First-principles data

## Fe1 P2 Zr2 (P-3m1, No. 164)
r²SCAN+rVV10 results
total magnetic moment per atom: 0.00 Bohr magnetons per atom

## Ag3 Cs1 Se2 (P-3m1, No. 164)
PBE results
total magnetic moment per atom: 0.00 Bohr magnetons per atom